Compound  Symmetry  Method  Remark  Heat of formation [eV per atom]  expt.
cubic perovskite BaNbO$_{3}$  -  DFT (LDA)  doubtful: it includes the strain energy of another functional's geometry  -3.26  -
ZrNi$_{6}$Al  No. 123  rSCAN  doubtful: it includes the strain energy of another functional's geometry  -0.43  -
VGaRu$_{2}$  No. 123  RPA@r2SCAN  -  -0.43  -
Sr4NiPtZn2N2  I4/mmm  DFT-PBEsol  -  -0.44  -
CoPt2  Immm  DFT-r2SCAN  -  -0.11  -
GdIr$_{3}$Pt$_{2}$  No. 191  DFT-r2SCAN  -  -0.52  -
Co$_{2}$Si  No. 189  DFT-r2SCAN  -  -0.27  Co2Si (Pnma): formation enthalpy -27.6 kcal/mol (298 K, listed as formation energy)
RuPdNi$_{2}$Ge$_{2}$  No. 99  DFT (LDA)  -  -0.34  -
ordered In$_{0.2}$Al$_{0.8}$P  No. 82  DFT-r2SCAN  -  -0.67  -
Cs2K3LiF6  C2  DFT-PBEsol  -  -2.66  -
ScAg$_{5}$Si  No. 123  SOGGA  -  0.01  -
CaInCrF$_{6}$  No. 149  DFT-r2SCAN  -  -3.14  -
TiTaW$_{2}$  No. 216  RPA@r2SCAN  -  0.00  -
Pb3Zn2Te5  R3m  MS-PBEl  doubtful: it includes the strain energy of another functional's geometry  -0.34  -
ordered Mg$_{0.2}$Cd$_{0.4}$Zn$_{0.4}$S  No. 160  DFT (LDA)  doubtful: it includes the strain energy of another functional's geometry  -0.91  -
MoBiAs  Cmc21  PET-MAD-S 1.6 (machine-learned potential)  -  0.20  -